DFT results

Task: estimate the PBEsol result for ThB12 (space group Fm-3m).
Answer: DOS within ~0.4 eV of E_F 0.129 states/eV per atom, G_Hill 212.7 GPa, E_Hill 491.8 GPa, C11 476.1 GPa, C12 119.3 GPa and C44 239.2 GPa